Simulation summary

Formula, Case, Method, Remark, Result
"substitutionally V-doped HfS₂ (P-3m1, 11.1% of Hf sites, 1.7×10²¹ cm⁻³)", "bulk layered material, ordered neutral dopants, lattice constants fixed at pristine r2SCAN+rVV10 values, SOC neglected", TASK on r²SCAN+rVV10 geometries, not checked against measurements, "calculated bandgap shift upon doping, measured between the host-like band edges -0.041 eV"
amorphous In-Zn oxide (In:Zn = 1:2), "Zn atom (with a share of the trapped electrons; neighbours O at 1.97, 1.97 and 2.22 Å; nearest metal Zn at 2.36 Å; 2.2 Å from the defect) at interstitial H (charge -1; as a hydroxyl; nearest metals Zn at 2.2 Å, Zn at 2.5 Å, Zn at 2.6 Å, In at 2.8 Å and In at 2.9 Å)", LAK on r²SCAN geometries, "such values missed their lab check; a learned potential made the glass; it may ionize in a larger cell; metals trap two of the electrons, and in HSE06 such forms are almost never as stable as charge +1", ⁶⁷Zn quadrupole coupling C_Q (eQV_zz/h) 20.7 MHz; EFG asymmetry parameter η 0.59